DFT results

When AlB2-type TaB2 (P6/mmm) (-1.5% uniaxial strain along [0001], other dimensions held) is calculated with DFT (r2SCAN), the electronic density of states near the Fermi level (within about 0.2 eV) is 0.306 states/eV per atom, the average v_F is 9.367 10⁵ m/s, the strain energy is 3.187 meV atom⁻¹ and the axial stress under uniaxial loading (tensile positive) is -7.360 GPa.

When IrRh2Fe3Co2 (Fmmm, no. 69) is calculated with PBEsol+DMFT, the long-time d-shell moment in the paramagnet (maximum over sites) is 2.095 μ_B and the largest instantaneous d-shell moment m_inst is 2.542 μ_B.

We ran hybrid DFT (HSE06) on WHfO4 (P4/nbm) (remark: doubtful: a missing or small moment may come from starting with too little spin, or none) and found that its computed band gap is 0.00 eV.

When RbCuSi2 (P4_2/mmc, no. 131) is calculated with AM05, the lowest q = 0 optical phonon frequency ν_opt (minus sign if imaginary) is -61.32 cm-1.

When Ta2TiSi3C6 (P3m1, no. 156) (+2% biaxial strain in the (11-20) plane) is calculated with DFT (r2SCAN), the strain energy is 12.61 meV atom⁻¹ and the mean in-plane normal stress in the tension-positive convention is 8.293 GPa.

We ran DFT-LDA on HfMo6P4 (P-6m2, no. 187) (remark: doubtful: it includes the strain energy of another functional's geometry) and found that its formation enthalpy is -0.66 eV atom⁻¹.

When CdSnSe (R3m, no. 160) is calculated with SevenNet-0 (machine-learned potential) (remark: doubtful: it relaxed to a cell whose proportions differ from the given one's by over 8%), the G_H is 5.65 GPa, the VRH Young's modulus is 15.71 GPa, the C11 is 35.60 GPa, the C12 is 19.26 GPa, the C13 is 9.75 GPa and the C33 is 69.50 GPa.

When ordered Ga0.5Al0.5P0.5As0.5 (P3m1, no. 156) (-1.5% biaxial strain in the (0001) plane) is calculated with DFT (PBEsol), the ε_zz (z normal to the (0001) plane) is 0.716 %.